Computed values

[GGA-PBEsol] amorphous InGaZnO4 slab bearing 6.9 OH per square nanometer of surface, band of the O-H stretch of hydrogen-bonded OH bonded to two Zn (one mode per cell) at the reacting site after the step O-H* + AlMe3 → O-AlMe2* + CH4, 1.2 nm² cell (remark: such values missed their lab check in r2SCAN+rVV10; one small patch, and a learned potential made the glass; the product may have lower forms): harmonic frequency = 3307 cm⁻¹
[r2SCAN on HSE06 geometries] β-trisilicon tetranitride, Ge_Si–C_Si pair, charge +1, spin 1/2, about C1 symmetry, nucleus: Si with 4 N at 1.72 to 1.74 Å, 3.34 Å from the atom with the most spin: atomic spin population (Voronoi partitioning) = 0.001 electrons